Simulation summary

- CdZnSi2P4 (I-4), substitutional In impurity at the Si site (InSi): the study of a defect (r²SCAN, against HSE06's band edges) defect formation energy (DFE) with E_F at the center of the band gap, under defect-favoring growth conditions 0.49 eV, defect formation energy E_f (most stable site, E_F at mid-gap, growth conditions favoring the defect) 0.49 eV
- Cd3Se2S (Cc), interstitial Cu atom (Cu_{i}): the study of a defect (r²SCAN+rVV10, against HSE06's band edges) defect formation energy (DFE) with E_F at the center of the band gap, under defect-favoring growth conditions 0.65 eV, energy to form the interstitial from its elemental reservoir at a mid-gap Fermi level 0.65 eV
- MgCdGe2As4 (I-4), interstitial F atom (F_{i}): the study of a defect (r²SCAN+rVV10, against HSE06's band edges) defect formation energy (DFE) with E_F at the center of the band gap, under defect-favoring growth conditions 2.29 eV, energy to form the interstitial from its elemental reservoir at a mid-gap Fermi level -2.89 eV
- Sr2Hf3O8 (C2/m), interstitial P atom (P_{i}): the study of a defect (r²SCAN, against HSE06's band edges) defect formation energy (DFE) with E_F at the center of the band gap, under defect-favoring growth conditions 2.42 eV, energy to form the interstitial from its elemental reservoir at a mid-gap Fermi level 2.30 eV
- HgZn3Se4 (Pmn21), Sn on Se's site: the study of a defect (r²SCAN+rVV10, against HSE06's band edges) defect formation energy (DFE) with E_F at the center of the band gap, under defect-favoring growth conditions 2.10 eV, defect formation energy E_f (most stable site, E_F at mid-gap, growth conditions favoring the defect) 2.10 eV
- brookite (titanium dioxide), substitutional Fe impurity at the Ti site (FeTi): the study of a defect (r²SCAN, against HSE06's band edges) defect formation energy (DFE) with E_F at the center of the band gap, under defect-favoring growth conditions 0.77 eV, defect formation energy E_f (most stable site, E_F at mid-gap, growth conditions favoring the defect) 0.77 eV
- MoSCl (F-43m), interstitial H atom (H_{i}): the study of a defect (r²SCAN+rVV10, against HSE06's band edges) defect formation energy (DFE) with E_F at the center of the band gap, under defect-favoring growth conditions 1.99 eV
- As2Te2Se (R-3m), substitutional Sb impurity at the Se site (SbSe): the study of a defect (r²SCAN+rVV10, against HSE06's band edges) defect formation energy (DFE) with E_F at the center of the band gap, under defect-favoring growth conditions 1.06 eV
- lutetium tantalate (P2/c), Lu antisite on the Ta site (LuTa): the study of a defect (r²SCAN, against HSE06's band edges, with one trapped carrier's self-interaction removed) defect formation energy (DFE) with E_F at the center of the band gap, under defect-favoring growth conditions 0.54 eV
- HgCd2Te3 (Cc), interstitial Ni: the study of a defect (r²SCAN+rVV10, against HSE06's band edges) defect formation energy (DFE) with E_F at the center of the band gap, under defect-favoring growth conditions 1.59 eV, energy to form the interstitial from its elemental reservoir at a mid-gap Fermi level 1.48 eV
- Ag3SbS4 (Pmn2_1), substitutional Au impurity at the Ag site (AuAg): the study of a defect (r²SCAN, against HSE06's band edges) defect formation energy (DFE) with E_F at the center of the band gap, under defect-favoring growth conditions 0.61 eV, defect formation energy E_f (most stable site, E_F at mid-gap, growth conditions favoring the defect) 0.61 eV
- β-MgMoO4 (C2/m), interstitial Cd: the study of a defect (r²SCAN, against HSE06's band edges) defect formation energy (DFE) with E_F at the center of the band gap, under defect-favoring growth conditions 1.13 eV, energy to form the interstitial from its elemental reservoir at a mid-gap Fermi level 0.96 eV
- Cu2In2Te3S (C2), interstitial Li atom (Li_{i}): the study of a defect (r²SCAN+rVV10, against HSE06's band edges) defect formation energy (DFE) with E_F at the center of the band gap, under defect-favoring growth conditions 1.12 eV, energy to form the interstitial from its elemental reservoir at a mid-gap Fermi level -0.84 eV
- post-perovskite MgGeO3 (Cmcm), Pt on Ge's site: the study of a defect (r²SCAN, against HSE06's band edges, with one trapped carrier's self-interaction removed) defect formation energy (DFE) with E_F at the center of the band gap, under defect-favoring growth conditions 0.31 eV
- black zinc diphosphide, interstitial K atom (K_{i}): the study of a defect (r²SCAN, against HSE06's band edges) defect formation energy (DFE) with E_F at the center of the band gap, under defect-favoring growth conditions 2.00 eV, energy to form the interstitial from its elemental reservoir at a mid-gap Fermi level 0.94 eV
- orthorhombic CaTiO3 (Pnma), interstitial Ni: the study of a defect (r²SCAN, against HSE06's band edges) defect formation energy (DFE) with E_F at the center of the band gap, under defect-favoring growth conditions 1.26 eV, energy to form the interstitial from its elemental reservoir at a mid-gap Fermi level 1.26 eV
- LaBiO3 (R3c), Bi vacancy defect (VBi): the study of a defect (r²SCAN, against HSE06's band edges) defect formation energy (DFE) with E_F at the center of the band gap, under defect-favoring growth conditions -0.23 eV
- AgCuCdSiTe4 (I-4), substitutional B impurity at the Si site (BSi): the study of a defect (r²SCAN+rVV10, against HSE06's band edges) defect formation energy (DFE) with E_F at the center of the band gap, under defect-favoring growth conditions 0.86 eV
- Zn4SeS3 (R3m), interstitial H atom (H_{i}): the study of a defect (r²SCAN, against HSE06's band edges) defect formation energy (DFE) with E_F at the center of the band gap, under defect-favoring growth conditions 2.19 eV
- monoclinic germanium phosphide, interstitial Cu atom (Cu_{i}): the study of a defect (r²SCAN+rVV10, against HSE06's band edges) defect formation energy (DFE) with E_F at the center of the band gap, under defect-favoring growth conditions 1.52 eV, energy to form the interstitial from its elemental reservoir at a mid-gap Fermi level 0.81 eV
- bismuth metasilicate (Cmc2_1), substitutional Zn impurity at the Bi site (ZnBi): the study of a defect (r²SCAN, against HSE06's band edges) defect formation energy (DFE) with E_F at the center of the band gap, under defect-favoring growth conditions 1.34 eV
- Cu2Al2TeS3 (C2), interstitial N atom (N_{i}): the study of a defect (r²SCAN, against HSE06's band edges) defect formation energy (DFE) with E_F at the center of the band gap, under defect-favoring growth conditions 3.28 eV, energy to form the interstitial from its elemental reservoir at a mid-gap Fermi level 1.53 eV
- Zr3SnO8 (P-43m), interstitial Be atom (Be_{i}): the study of a defect (r²SCAN, against HSE06's band edges, with one trapped carrier's self-interaction removed) defect formation energy (DFE) with E_F at the center of the band gap, under defect-favoring growth conditions 0.52 eV, energy to form the interstitial from its elemental reservoir at a mid-gap Fermi level -2.63 eV
- BiS2 (C2/m), Zr on Bi's site: the study of a defect (r²SCAN+rVV10, against HSE06's band edges) defect formation energy (DFE) with E_F at the center of the band gap, under defect-favoring growth conditions 1.26 eV